Calculated properties

Q: What does r²SCAN molecular dynamics give for the recoil ejection of F from the surface of fluorine-modified germanium (100) (starting surface: clean, p(2×2) asymmetric dimers, amount added: 9.4 atoms/nm²) (fluorine at the very top of the slab, attached through 1 F–Ge bond, recoiling perpendicularly outward, 0 K, 1.28 nm² cell) (remark: not checked against measurements)?
A: The est. post-escape outward K.E. of F (recoil energy 5.41 eV) is 0.09 eV and the est. post-escape outward K.E. of F (recoil energy 7.234 eV) is 2.09 eV.